Computed values

Sr$_2$GeO$_4$ (space group Ama2, #40) by PBE0 => calculated smallest direct gap 5.695 eV
GaAl$_2$P$_2$As (space group Imm2, #44) by evGW0@r2SCAN => calculated smallest direct gap 2.557 eV